compound & symmetry & system & theory & min. optical phonon freq. at Γ (imag. as negative) [cm-1] \\
\hline
orthorhombic Sr$_2$CdSb$_2$ & #36 & [001] axis strained uniaxially by -0.5% & PET-MAD-S 1.6 (machine-learned potential) & 50.16 \\